DFT results

r2SCAN+rVV10 gives acetylacetone (enol) adsorbed on bare TiN(111), ending in Ti (adsorbed as the whole molecule, 1.08 per square nanometre) (remark: may include a change of the slab's magnetic state; the slab's magnetism is unchecked; the slab's magnetism is probably much exaggerated; at best metastable, as a reacted form is lower in r2SCAN+rVV10) a shortest C_ads–Ti_surf bond distance of 2.18 Å, a shortest O_ads–Ti_surf bond distance of 2.05 Å, a shortest H_ads–Ti_surf bond distance of 2.19 Å, a largest change in d(C–O) from the free to the adsorbed molecule of 0.215 Å, a largest adsorption-induced change in C-C bond length of 0.126 Å and a largest change in d(O–H) from the free to the adsorbed molecule of -0.062 Å.